Rb2KAsClF5 (space group I4mm, no. 107) by DFT (r2SCAN) (remark: doubtful: the cell and its end members may not have kept one structure) → energy of mixing from Rb2KAsF6 and Rb2KAsCl6 in the Fm-3m structure -36.62 meV/atom